DFT results

Nb<sub>2</sub>W<sub>5</sub> [R-3m], -0.5% (0001) biaxial strain | PET-MAD-S 1.6 (machine-learned potential) (remark: without LO-TO splitting) | highest zone-center phonon: 207 cm⁻¹
CdAl<sub>4</sub>As<sub>4</sub>S [R3m], +1% (10-10) biaxial strain | r2SCAN0 | calculated band gap: 3.00 eV